DFT results

crystal	system	method	remark	core-level Hf 4f7/2 binding-energy shift (relative to the substrate's own line) [eV]	initial-state part of the Hf 4f7/2 shift (relative to the substrate's own line) [eV]	final-state (screening) part of the Hf 4f7/2 shift (relative to the substrate's own line) [eV]
bare monoclinic-phase HfO₂ (001) substrate	surface Hf atom (bonded to 6 O, and to Cl of the adsorbate; 1.1 Å below the adsorbate-free surface's top heavy atom) beside intact adsorbed ZrCl4, θ = 0.95 nm⁻²	r2SCAN ΔSCF on r2SCAN+rVV10 geometries	its lab check passed, but had no case like this; the surface is metastable, as it has a lower form; partly dissociated, with a bond stretched by over 18%; a bond of the surface opens; less sure for a transition metal in a compound	0.16	0.08	0.08